Simulation summary

hexagonal Sn2CGe in P63mc (-3.6% equibiaxial strain in (10-10)) was studied in HSEsol, where its density of states within about 0.2 eV of the Fermi level equals 0.102 states/eV per atom, its energy relative to the unstrained cell equals 31.24 meV/atom and its mean in-plane stress, positive in tension equals -6.996 GPa.
Within vdW-DF2, tetragonal CdY2ScN in P4/mmm (lattice fixed to that of MgY2ScN) is found to have a density of states within about 0.2 eV of the Fermi level of 0.760 states/eV per atom.
tetragonal CaSc2Au3 in P4/mmm was studied in HSE06, where its density of states within about 0.2 eV of the Fermi level equals 0.482 states/eV per atom.
Within revTPSS, rutile tungsten dioxide (+0.5% equibiaxial strain in (100)) is found to have a density of states within about 0.2 eV of the Fermi level of 0.252 states/eV per atom.
Within HSE06, tetragonal BaPd2P2 in P4/mmm (lattice fixed to that of CaPd2P2) is found to have a density of states within about 0.2 eV of the Fermi level of 0.250 states/eV per atom.
orthorhombic W3NbC2N2 in Pmm2 (lattice fixed to that of Ta3NbC2N2) was studied in rVV10, where its density of states within about 0.2 eV of the Fermi level equals 0.316 states/eV per atom.
tetragonal Ti3Au in P4/mmm was studied in LDA, where its density of states within about 0.2 eV of the Fermi level equals 1.045 states/eV per atom and its mean Fermi velocity equals 2.014 10⁵ m/s.
Within rev-vdW-DF2, IrAl2 in Immm is found to have a density of states within about 0.2 eV of the Fermi level of 0.186 states/eV per atom, a mean Fermi velocity of 7.675 10⁵ m/s, a Drude plasma energy (mean over directions) of 4.633 eV and a resistivity times mean free path, ρλ (mean over directions) of 18.82 10⁻¹⁶ Ω m².
rhombohedral Ir3Au in R-3m (+1% equibiaxial strain in (0001)) was studied in AM05, where its density of states within about 0.2 eV of the Fermi level equals 0.946 states/eV per atom and its mean Fermi velocity equals 5.085 10⁵ m/s.
orthorhombic Si3CSn2 in Imm2 ((100) plane strained biaxially by +1.5%, remaining dimensions unchanged) was studied in rVV10, where its density of states within about 0.2 eV of the Fermi level equals 0.168 states/eV per atom.
Within PBEsol, Ga3AlNAs3 in Pmm2 is found to have a density of states within about 0.2 eV of the Fermi level of 0.037 states/eV per atom.
Within HSE03, rhombohedral Si3C in R3m (at 10 GPa) (remark: doubtful: the result may owe much to the strain of another method's geometry) is found to have a density of states within about 0.2 eV of the Fermi level of 0.188 states/eV per atom and a mean Fermi velocity of 8.923 10⁵ m/s.
Within SCAN, tetragonal SiC (silicon carbide) in P-4m2 is found to have a density of states within about 0.2 eV of the Fermi level of 0.231 states/eV per atom.
TiTa4 in R-3m (-2.4% biaxial strain in the (0001) plane) was studied in LDA, where its density of states within about 0.2 eV of the Fermi level equals 1.545 states/eV per atom, its energy relative to the unstrained cell equals 16.85 meV/atom and its mean in-plane stress, positive in tension equals -6.471 GPa.
Within OFR2, CrB-type YSi in Cmcm (-0.8% uniaxial strain along [100]) is found to have a density of states within about 0.2 eV of the Fermi level of 0.514 states/eV per atom, a mean Fermi velocity of 4.451 10⁵ m/s, an energy relative to the unstrained cell of 0.750 meV/atom and a uniaxial stress, positive in tension of -1.180 GPa.
Within r2SCAN, YScCuAg in P4mm is found to have a density of states within about 0.2 eV of the Fermi level of 0.611 states/eV per atom, a mean Fermi velocity of 4.570 10⁵ m/s, a Drude plasma energy (mean over directions) of 4.213 eV, a Drude plasma energy (in the basal plane) of 4.653 eV, a Drude plasma energy (along c) of 3.154 eV and a resistivity times mean free path, ρλ (mean over directions) of 13.91 10⁻¹⁶ Ω m².